compound, symmetry, system, method, remark, result
HfNiP, P-6m2, -1.2% biaxial strain in the (0001) plane, r²SCAN+SOC, -, "density of states within about 0.2 eV of the Fermi level 0.499 states/eV per atom; mean Fermi velocity 4.535 10⁵ m/s; energy relative to the unstrained cell 5.506 meV/atom; mean in-plane stress, positive in tension -5.390 GPa"
tetragonal Zr4AlGe, I422, -, SCAN+rVV10, -, volume 20.2 Å³ per atom
monoclinic KAgTl2O2, Cm, -, DFT-PBEsol, -, hole mass (harmonic mean over directions) 1.022 m_e
rhombohedral Ti2CoAl3, R-3m, at a pressure of 4 GPa, DFT-HSE06, -, density of states within about 0.2 eV of the Fermi level 0.512 states/eV per atom
Ga4NP2Sb, P3m1, -2% uniaxial strain along [1-100], DFT-r2SCAN, -, lattice constant a 3.757 Å; lattice constant c 12.71 Å; density 5.026 g/cm³; mean distance to the nearest neighbour 2.229 Å; shortest distance from N to its first shell of neighbours 1.947 Å; longest distance from N to its first shell of neighbours 1.947 Å
TaNbVN3, Cm, -, r²SCAN+SOC, -, formation energy -1.30 eV per atom
CdZn3Se2Te2, Cm, -, DFT-HSE06, -, lattice constant a 15.79 Å; lattice constant b 4.260 Å; lattice constant c 7.396 Å; density 5.447 g/cm³; mean distance to the nearest neighbour 2.540 Å; β of the conventional cell 117.8 °
monoclinic Cu2CdSnSe3Te, Cm, -1% (010) biaxial strain, BEEF-vdW, -, lowest optical phonon at the zone centre (negative if imaginary) 41.45 cm⁻¹
monoclinic InGa2As2Sb, Cm, -, SevenNet-l3i5 (machine-learned potential), -, volume 27.6 Å³ per atom
tetragonal MgTaPt2, P4/mmm, -, DFT-r2SCAN, -, density of states within about 0.4 eV of the Fermi level 0.380 states/eV per atom
hexagonal Ca4N2ClI, P-6m2, at a pressure of 8 GPa, DFT-HSE06, without LO-TO splitting, highest zone-center phonon frequency 547 cm⁻¹
tetragonal KCaP, P4/nmm, -, DFT-HSE06, -, calculated band gap 1.51 eV
monoclinic CaSiP2O8, C2/m, -, r²SCAN+D3(BJ)-ATM, -, calculated smallest direct gap 6.741 eV
trigonal MgYAlSn2, P3m1, same cell size and shape as MgYAlGe2, HSE03, without LO-TO splitting, highest zone-center phonon frequency 325 cm⁻¹
tetragonal Rb2CaMgAs2, P-4m2, -, DFT-PBEsol, -, bulk modulus 25 GPa
tetragonal Na4Zn, I4/mmm, -, PET-OMAD-S (machine-learned potential), -, formation energy 0.08 eV per atom